BaGeNi (Pnma), Be_{i} defect by DFT (r2SCAN) → change in total magnetic moment of the cell on adding one Be atom 0.00 Bohr magnetons
HfN5Zr4 (I4/m), Be_{i} defect by DFT (r2SCAN) → change in total magnetic moment of the cell on adding one Be atom 0.00 Bohr magnetons
Ni31Si12 (P321), Be_{i} defect by DFT (r2SCAN) → change in total magnetic moment of the cell on adding one Be atom 0.00 Bohr magnetons